Computed values

compound; space group; case; theory; remark; result; expt.
YFeRuAsP; C2, no. 5; -; HSE06; -; "density of states within about 0.4 eV of the Fermi level 0.268 states/eV per atom; energy of mixing from YRu2AsP and YFe2AsP in the I4mm structure 30.41 meV/atom"; -
ordered Sn0.125Si0.875; I-42m, no. 121; Ga(Sn), 1 of 4 replaced; PBEsol; -; substitution energy 0.16 eV; -
layered perovskite K2ZnF4; -; -; HSE06; -; "lattice constant a 4.087 Å; lattice constant c 13.14 Å"; a = 4.058, c = 13.109 Å (K2NiF4 type)
Pd7B3; P63mc; neutral B vacancy, 40-atom cell, Pd-rich; PET-MAD-S 1.6 (machine-learned potential); -; formation energy -0.20 eV; -
ScAgZn2; F-43m; neutral Zn vacancy (next to 4 Sc and 4 Zn), 32-atom cell, from the pure elements; r2SCAN+SOC; doubtful: it includes the strain energy of another functional's geometry; formation energy 0.86 eV; -
TiPdZnAl; F-43m; (110) surface, 4.4 Å film; r2SCAN+SOC; -; work function 4.46 eV; -
Mg6AgGa; Fmmm, no. 69; -; TASK; -; density of states within about 0.4 eV of the Fermi level 0.304 states/eV per atom; -
Pt2AuTe3; P-3m1; (0001) surface, 10.2 Å film; optB88-vdW; -; computed band gap 0.00 eV; -